First-principles data

Calculations on the reaction cyclo[CH(SiI2)CHCHCHCH]* → cyclo[CH(SiI)CHCHCHCH]* + I* on Si-terminated PtSi(011) (axes b < a < c) with optB88-vdW//rev-vdW-DF2 (remark: the same calculation in rev-vdW-DF2 missed its lab check) yield an activation barrier from the adsorbed reactant of 0.45 eV.
With r²SCAN+rVV10//rev-vdW-DF2, we obtain for an adlayer of CH3 on Si-terminated HfSi(210) (axes b < c < a) (1.07 nm² cell) (remark: not checked against measurements) a mean adsorption energy per adsorbate (negative if bound) (10.3 per nm²) of -1.53 eV and a mean adsorption energy per adsorbate (negative if bound) (11.2 per nm²) of -1.47 eV.
Calculations on a freestanding 0.52-nm-thick (100)-oriented thin film of niobium arsenide (space group #109) (3-atomic-layer film with current flowing along [001] at 300 K) with RPBE on rescaled r²SCAN geometries (remark: not checked against measurements; very sensitive to the Fermi level) yield a ballistic conductance per width (Fermi level shifted by -0.2 eV) of 1.38 G₀/nm, a ballistic conductance per width (Fermi level shifted by -0.1 eV) of 1.73 G₀/nm, a ballistic conductance per width (Fermi level shifted by +0.1 eV) of 1.42 G₀/nm and a ballistic conductance per width (Fermi level shifted by +0.2 eV) of 1.57 G₀/nm.
Calculations on a C atom (in C2H6N; bonded to 3 H and N, and to La of the surface) of the adsorbed product of the step SiMe3(NMe2) → SiMe3* + NMe2* on adsorbate-free hexagonal La$_{2}$O$_{3}$(0001) (adsorbate coverage of 0.83 per nm²) with r²SCAN on r²SCAN+rVV10 geometries (remark: the product may have lower forms; a little less sure, as it converged slowly) yield a Bader charge of C (with the core hole, counting its charge) of -0.75 e and an adsorbate's gain of Bader electrons with the core hole (which overstates the charge transfer) of 0.18.
Calculations on the reaction Sn (second layer) + Ge (top layer) → Sn (top layer) + Ge (second layer) (direct exchange between the top two layers; the two bonded atoms swap places directly, with no adatom or vacancy to help) on clean Si(001)-(2×1) surface with Ge as the topmost atomic layer (2.36 nm² surface cell) with transition-state theory on HSE06-D3(BJ)//r²SCAN+rVV10 (remark: not checked against measurements; a bare dimer is flat rather than buckled in some state) yield a log10 of the rate constant of crossing the barrier in s⁻¹ (400 °C) of 3.8, a log10 of the rate constant of crossing the barrier in s⁻¹ (600 °C) of 6.0, a log10 of the rate constant of crossing the barrier in s⁻¹ (800 °C) of 7.4 and a log10 of the rate constant of crossing the barrier in s⁻¹ (1000 °C) of 8.3.
With DFT-r2SCAN, we obtain for an intact O$_{2}$ molecule in the interstitial space of amorphous In–Ga–Zn oxide (In/Ga/Zn = 1/2/1) (next to a void, where at charge 0 it settles as molecular O$_{2}$ in the triplet state, both O atoms lacking bonds to metal cations) (remark: a learned potential made the glass; not checked against measurements, and a related check on crystals missed; one site in one model; includes a lasting rearrangement of the glass) a transition level below conduction band (0/-2) of 0.71 eV and a transition level below conduction band (-1/-2) of 0.87 eV.
With PBE0-D3(BJ), we obtain for the gas-phase reaction SiCl3(NSi2H6) → SiCl3 + NSi2H6 (NSi2H6: disilylamido) a Si-N distance to the leaving ligand in the reactant of 1.691 Å, a total Wiberg-Mayer bond order to the leaving ligand of 0.86, a relaxed force constant of the bond that breaks of 450 N/m, a Bader charge on the leaving ligand in the reactant of -0.75 e and an electronic dissociation energy to unrelaxed fragments of 487 kJ/mol.
With transition-state theory on optB88-vdW//r²SCAN+rVV10 (no better than guessing on published processes), we obtain for the initial uptake of HfCl4 with no inhibitor on bare copper(111) versus amorphous HfO$_{2}$, OH coverage 6.7 nm⁻² (precursor pressure at the surface 10 Pa) (remark: r2SCAN+rVV10 missed its lab check on sticking probabilities; first steps on ideal surfaces, not a film's selectivity; one patch of a glass that a learned potential made; the limits are for a further step that takes 1 s or no time; this approach missed its lab check on selectivity; uptake on HfO2 may be too high) a lower limit of log10 of the uptake rate on Cu(111) over that on HfO2 (150 °C) of -8.1, a lower limit of log10 of the uptake rate on Cu(111) over that on HfO2 (250 °C) of -9.6, a lower limit of log10 of the uptake rate on Cu(111) over that on HfO2 (350 °C) of -10.6, a upper limit of log10 of the uptake rate on Cu(111) over that on HfO2 (150 °C) of 0.0, a upper limit of log10 of the uptake rate on Cu(111) over that on HfO2 (250 °C) of 0.0 and a upper limit of log10 of the uptake rate on Cu(111) over that on HfO2 (350 °C) of 0.0.
With HSE06-D3(BJ)//r²SCAN+rVV10, we obtain for the reaction Zn* + F* + Si(CH3)3(OCH3)(g) → Zn(OCH3)* + SiF(CH3)3(g) at a top Zn atom (originally bonded to 5 F) on ZnF2(110) (1.65 nm² cell) (remark: not checked against measurements) a reaction energy of the ligand's uptake of -0.46 eV.
With LDA on r²SCAN+rVV10 geometries, we obtain for a free-standing (101) film of 6 cation layers cut from rutile (P42/mnm) TiO2 (2×1 cell, with 1 H2O taken up on each face per 50 Å² cell) (remark: not checked against measurements; these methods wrongly put other TiO2 phases below rutile) an energy relative to the bulk rutile (P42/mnm) phase and free H2O at 0 K of 205.9 meV per cation.
Calculations on an In atom (neighbours O at 2.04, 2.07, 2.13 and 2.53 Å; H at 1.84 Å; nearest metal In at 3.22 Å; 1.84 Å from the defect) at an O vacancy holding one H (charge +1; as H on metal; the missing O was bonded to 3 In and 1 Zn; nearest metals In at 2.1 Å, In at 2.2 Å, Zn at 2.4 Å, In at 2.8 Å and In at 3.4 Å) in amorphous In-Ga-Zn-O (In:Ga:Zn = 10:1:1) with LAK ΔSCF on r²SCAN geometries (remark: not checked against measurements; a learned potential made the glass; without the cell's charged background, about 0.2 eV higher per unit of positive charge) yield a core-level In 3d binding-energy shift (relative to its element's mean in the defect-free film) of 0.10 eV.
Calculations on an extra Al atom in amorphous Nb2O5 (Fermi level at mid-gap) with DFT-r2SCAN (remark: not checked against measurements; a learned potential made the glass) yield a most stable charge state of 3 e.
Calculations on a regular Al-O bond near the interface of Al2O3 on GaN(0001) (1.6 Å into the amorphous Al2O3 from interface 1, the Ga face, (0001), of GaN against Al2O3, total charge 0, reaction: Al-O + H2O → Al-OH + H-O) with DFT-r2SCAN (remark: one path at one site in one model; the bonds that change differ from those named; not checked against measurements) yield an energy of the initial state relative to the neutral site alone and H2O in the gas of 0.10 eV and an energy of the final state relative to the neutral site alone and H2O in the gas of 0.62 eV.
Calculations on Sn on Ga's site in wurtzite GaN (space group P63mc) (charge +1, no free-carrier scattering, averaged over directions) with r²SCAN + T-matrix and Boltzmann transport (remark: this method missed its lab check on dopants that give free carriers; the defect's scattering is probably a little low) yield a threshold defect concentration (lowering the lattice thermal conductivity at 300 K by 10%) of 1.7e+19 cm⁻³ and a threshold defect concentration (lowering the lattice thermal conductivity at 300 K by 50%) of 2.5e+20 cm⁻³.
With rev-vdW-DF2, we obtain for the reaction MoHF5* → MoF5* + H* on Mo(110) (remark: the barrier may be too low, as DFT didn't follow the whole path) a Mo-H distance in the transition state (breaking bond) of 3.07 Å, a magnitude of the transition state's imaginary frequency (rigid slab) of 493 cm-1, a net Bader charge on the adsorbate in the transition state of -1.94 e and a zero-point correction to the forward barrier of -0.06 eV.
Calculations on Te on O's site in monoclinic HfO2 (space group P21/c) (on the O site with 4 Hf neighbours at a mean 2.20 Å, net spin 1 μB at charge +3 and 0 μB at charge +2, in a metastable form at charge +2) with DD-r²SCAN (remark: it has rearranged away from the named sites; one charge is never the lowest (negative U)) yield a mass-weighted displacement ΔQ between the charge states (+3/+2) of 3.51 amu^½ Å and a largest displacement of an atom between the charge states (+3/+2) of 0.26 Å.
Calculations on a Ga atom (bonded to 4 O; 2.87 Å from the defect) at an O vacancy holding one H (charge -1; as H on metal; the missing O was bonded to 1 In, 1 Ga and 2 Zn; nearest metals Zn at 1.9 Å, Zn at 1.9 Å, In at 2.5 Å, Ga at 2.9 Å and In at 3.4 Å) in amorphous In-Ga-Zn-O (In:Ga:Zn = 1:1:2) with LAK on r²SCAN geometries (remark: such values missed their lab check; a learned potential made the glass; it may ionize in a larger cell; metals trap two of the electrons, and in HSE06 such forms are almost never as stable as charge +1; includes a lasting rearrangement of the glass) yield a quadrupole coupling C_Q of ⁷¹Ga of 32.6 MHz.
Calculations on bis(ethylcyclopentadienyl)ruthenium adsorbed on a full inhibitor layer of hexanethiol (bound by HexSH → C6H13S* + ½ H2; 5.6 per nm²), less one molecule per cell, on clean TiN(100) surface (1.78 nm² supercell) with r²SCAN+rVV10 yield a shortest distance from the molecule's H to an inhibitor's H of 2.28 Å, a height of the precursor's Ru above the undisturbed layer's top heavy atom of 2.1 Å and a net Bader charge of the adsorbed molecule of 0.02 e.
Calculations on the aqueous conversion of [Ru(C5H8NO2)(H2O)4]²⁺ (octahedral, doublet, ligand bound by 1 amine N and 1 carboxyl O) to [Ru(C5H9NO2)(OH)(H2O)4]²⁺ (octahedral, doublet, ligand bound by 1 carboxyl O, protonated at amine N) (balanced by liquid water; ligand, in any protonation state: L-prolinate) with r²SCAN-D4/SMD//B3LYP-D4 with no outer waters (remark: not checked against measurements) yield a standard Gibbs energy change at 25 °C of 7.7 kJ/mol.
Calculations on the TS1 structure for attack of HF on Si(OH)$_{2}$F-OSiH$_{3}$ (a molecular model of SiO$_{2}$) leading to Si–O cleavage in water (3 further explicit waters, etchant at 1 mol/L, associative path; at this point: Si-F forms and 2 H transfers) with ωB97M-V/SMD//B3LYP-D4 yield a Si-O Wiberg bond order (bond to the leaving group) of 0.72, an intrinsic atomic orbital charge on the central Si of 1.97 e, an intrinsic atomic orbital charge on the leaving O of -1.02 e and a Si-F Wiberg bond order (forming bond) of 0.19.
Calculations on tetragonal (P4mm) BaTiO$_{3}$(001) sandwiched between short-circuited Pt(001) electrodes (13 cation planes thick, ending in BaO, fcc Pt strained to fit the film, abrupt single-domain model) with PBEsol on r²SCAN+rVV10 geometries (remark: not checked against measurements) yield an out-of-plane electric field in the film (negative if it opposes the polarization) of 1.5 MV/cm.
Calculations on the reaction benzaldehyde → C7H5O* + H* (by C-H scission) on bare W(110) (1.13 nm² cell) with optB88-vdW//r²SCAN+rVV10 (remark: r2SCAN+rVV10 missed its lab check on barriers; a lower path may exist) yield an activation barrier (from the adsorbed state) of 0.66 eV and a transition-state energy (relative to the separated reactants) of -3.21 eV.
Calculations on the reaction Co(CO)* → Co* + CO* on Si-terminated CoSi2(111) precovered with 2.7 Co per nm² (surface cell area 1.12 nm²) with RPBE//rev-vdW-DF2 (remark: the program warned about an electronic state; only an estimate, as no saddle converged) yield a reverse activation barrier from the separately adsorbed products of 1.32 eV.
Calculations on the reaction Al* + 3 F* + CH3OH(g) → Al vacancy + AlF2(OCH3)(g) + HF(g) at a top Al atom (originally bonded to 3 O and 3 F) on fluorinated α-Al2O3(0001), with 15.3 F per nm² (1.37 nm² cell) with rev-vdW-DF2//r²SCAN+rVV10 (remark: r2SCAN+rVV10 missed its lab check on which materials etch) yield an overall reaction energy per atom removed of 4.47 eV.